Calculated properties

1. amorphous In-Zn oxide (In:Zn = 5:1), O atom (neighbours Zn at 2.01 Å (which has 3 O), In at 2.05 Å (6 O), Zn at 2.09 Å (4 O), In at 2.18 Å (6 O); 2.76 Å from the defect) at an O vacancy (charge 0; the missing O was bonded to 1 In and 2 Zn; nearest metals Zn at 1.6 Å, Zn at 1.6 Å, In at 1.8 Å, In at 3.1 Å and In at 3.6 Å), 1 eV broadening, energy scale calibrated to ZnO's measured peak: LAK with a full core hole on r2SCAN geometries (remark: such values missed their lab check; a learned potential made the glass) oxygen K-edge XAS onset (0.25 Mb cross-section threshold) 531.64 eV, O K-edge XAS centroid (528–548 eV) 538.45 eV, E<sub>peak</sub> (O K-edge XAS, peak 1 of 2) 533.2 eV, O K-edge XAS peak position (peak 2 of 2) 538.1 eV
2. Mo3Al in Pm-3n, free-standing 0.61 nm thick (110) film, 7 atomic layers, both faces Mo-terminated and cut 0.87 Å above the next Al layer, 300 K, current along [1-10]: PBEsol on rescaled r2SCAN geometries (remark: not checked against measurements; functionals differ widely on its moments) ballistic conductance per unit width 4.43 G₀/nm, ballistic conductance per unit area 0.563 ×10¹⁵ S/m², per-area ballistic conductance ratio (G/A)/(G/A)_bulk 1.16, ratio of electrical conductivity to that of the bulk for a common constant relaxation time 0.415
3. bare β-Si3N4(0001), surface N atom (bonded to 2 Si, and to Si of the adsorbate; 0.2 Å below the adsorbate-free surface's top heavy atom; N-Si 1.76 Å, N-adsorbate Si 1.70 Å) beside reacted Si2H6 (split into SiH2 (on N and Si), H (on Si) and SiH3 (on N and Si)), coverage 0.67 per nm²: r2SCAN ΔSCF on r2SCAN+rVV10 geometries (remark: its lab check passed, but had no case like this; the surface is metastable, as it has a lower form; other products may be lower) BE(N 1s) relative to E<sub>vac</sub> of the surface prior to adsorption (single-line experimental calibration) 403.57 eV, N 1s chemical shift referenced to the substrate's own N 1s line 0.93 eV, N 1s XPS shift due to initial-state effects, measured from the substrate's own peak 0.90 eV, N 1s final-state shift vs. the substrate line 0.03 eV
4. hydroxylated monoclinic ZrO<sub>2</sub>(-111) surface with a bridging OH density of 4.5 nm⁻², reaction O-Zr(NEtMe)3* + OH → O-Zr(NEtMe)2(OH)* + NEtMe (ligand's substitution by a radical; following O-H* + Zr(NEtMe)4 → O-Zr(NEtMe)3* + HNEtMe; the grafted Zr is bonded to two O of the surface), 1.33 nm² cell: RPBE//r2SCAN+rVV10 (remark: not checked against measurements) reaction energy after desorption of the gaseous product, relative to the separated reactants -3.08 eV